Simulation summary

MgZn4STe4 (I-4m2), +4.5% uniaxial strain along [110]
functional: mTASK
calculated smallest direct gap: 2.675 eV

CsRbLi2Br4 (Imm2), +3.6% shear strain between [100] and [010]
functional: DFT (LDA)
calculated smallest direct gap: 3.937 eV